First-principles data

## antimony telluride (20-1) surface [C2/m], Te-terminated, with Sb beneath
r²SCAN+rVV10 results
isotropic part of the surface stress tensor (positive for tension): -0.1 N/m

## ZrPd2 (001) surface [I4/mmm], Pd-terminated, with Zr beneath
r2SCAN results
isotropic part of the surface stress tensor (positive for tension): 1.6 N/m

## scheelite-type YVO4 [I41/a], (101) surface, ending in Y over O
r2SCAN results
isotropic part of the surface stress tensor (positive for tension): -0.1 N/m

## C22H18CuN10O14S4 (10-1) surface [P-1], terminated by 2 H (out of OH2), with S, C, O (out of OH2) and C beneath
r²SCAN+rVV10 results
isotropic part of the surface stress tensor (positive for tension): 0.0 N/m

## SrOsO3 (001) surface [Pnma], terminated by 2 O, with O beneath
r2SCAN results
isotropic part of the surface stress tensor (positive for tension): 2.0 N/m

## CaCu5-type LaCo5 (10-11) surface, terminated by half a plane of Co, with Co and LaCo2 beneath
r2SCAN results
isotropic part of the surface stress tensor (positive for tension): 1.6 N/m

## ScNi2Si2 [I4/mmm], (001) surface, ending in half a plane of Sc over Si
r2SCAN results
isotropic part of the surface stress tensor (positive for tension): 0.9 N/m

## AlB2-type molybdenum diboride (10-11) surface, B-terminated, with Mo beneath
r2SCAN results
isotropic part of the surface stress tensor (positive for tension): 5.1 N/m

## YTa6C3S6 (101) surface [C2/m], terminated by 3 S, with YTa6C3 beneath
r2SCAN results
isotropic part of the surface stress tensor (positive for tension): 2.0 N/m

## Sc6PTe3Se2 [C2/m], (010) surface, ending in TeSe over 2 Sc
r2SCAN results
isotropic part of the surface stress tensor (positive for tension): 1.2 N/m

## Pt5SnSi (001) surface [P4/mmm], terminated by half a plane of PtSn, with 2 Pt beneath
r2SCAN results
isotropic part of the surface stress tensor (positive for tension): 2.7 N/m

## La2Pd2Bi [P4/mbm], (100) surface, ending in La over Pd
r²SCAN+rVV10 results
isotropic part of the surface stress tensor (positive for tension): 0.7 N/m

## Nb3P (110) surface [P42/n], Nb-terminated, with Nb and Nb beneath
r2SCAN results
isotropic part of the surface stress tensor (positive for tension): 1.3 N/m

## ThCo2Sn2 (101) surface [P4/nmm], Th-terminated, with CoSn beneath
r2SCAN results
isotropic part of the surface stress tensor (positive for tension): 1.3 N/m

## BaSi2 [P6/mmm], (10-11) surface, ending in Si over Ba
r2SCAN results
isotropic part of the surface stress tensor (positive for tension): 1.2 N/m

## Sc4N3 (0001) surface [R-3m], Sc-terminated, with N beneath
r2SCAN results
isotropic part of the surface stress tensor (positive for tension): 0.8 N/m

## SrFe2P2 (101) surface [I4/mmm], P-terminated, with Fe beneath
r2SCAN results
isotropic part of the surface stress tensor (positive for tension): 0.0 N/m

## PuPt (001) surface [Cmcm], PuPt-terminated, with PuPt beneath
r2SCAN results
isotropic part of the surface stress tensor (positive for tension): 0.8 N/m

## LaCF (010) surface [C2/m], LaCF-terminated, with LaCF beneath
r2SCAN results
isotropic part of the surface stress tensor (positive for tension): 0.4 N/m

## Sc4PSe2S (111) surface [P2/m], Sc4PSe2S-terminated, with Sc4PSe2S beneath
r2SCAN results
isotropic part of the surface stress tensor (positive for tension): 1.8 N/m

## Heusler LuPd2In [Fm-3m], (100) surface, ending in half a plane of Pd over LuIn
r2SCAN results
isotropic part of the surface stress tensor (positive for tension): 1.1 N/m

## Cu3Sn [I4/mmm], (112) surface, ending in Cu3Sn over Cu3Sn
r2SCAN results
isotropic part of the surface stress tensor (positive for tension): 3.2 N/m

## La6N3SeS2 (001) surface [C2/m], terminated by half a plane of N, with La and S beneath
r2SCAN results
isotropic part of the surface stress tensor (positive for tension): -0.7 N/m

## Nd2CdGe2 (100) surface [P4/mbm], terminated by half a plane of Cd, with Ge beneath
r2SCAN results
isotropic part of the surface stress tensor (positive for tension): 0.3 N/m

## SrCu4As2 [R-3m], (0001) surface, ending in half a plane of Sr over As
r2SCAN results
isotropic part of the surface stress tensor (positive for tension): 0.6 N/m

## CaAgO2 [Cmme], (201) surface, ending in O over Ca2Ag2O2
r2SCAN results
isotropic part of the surface stress tensor (positive for tension): 2.6 N/m

## NbIrGe (100) surface [Pnma], Nb-terminated, with Ir beneath
r2SCAN results
isotropic part of the surface stress tensor (positive for tension): 0.7 N/m

## UTeS (100) surface [Pnma], U-terminated, with S beneath
r2SCAN results
isotropic part of the surface stress tensor (positive for tension): -0.2 N/m

## BaSnS3 (011) surface [Pnma], Ba-terminated, with S beneath
r²SCAN+rVV10 results
isotropic part of the surface stress tensor (positive for tension): 0.0 N/m

## CuPSe [Pnma], (011) surface, ending in CuP over Se
r2SCAN results
isotropic part of the surface stress tensor (positive for tension): 0.8 N/m

## DyPd2Ga (100) surface [Pnma], Dy-terminated, with Ga beneath
r2SCAN results
isotropic part of the surface stress tensor (positive for tension): 1.5 N/m

## BaNiS2 (001) surface [P4/nmm], S-terminated, with Ba beneath
r2SCAN results
isotropic part of the surface stress tensor (positive for tension): 0.9 N/m